Simulation summary

formula; space group; functional; formation energy from the elements [eV per atom]
Li-Re-Al compound LiRe2Al2; I4/mmm; r²SCAN+rVV10; -0.2
Rh3TlB2 (rhodium thallium boride); R-3m; r²SCAN+rVV10; -0.3
CoTaS4 (cobalt tantalum sulfide); P21/m; r²SCAN+rVV10; -0.9
Nd2ZrC2Se; P63/mmc; DFT-r2SCAN; -1.0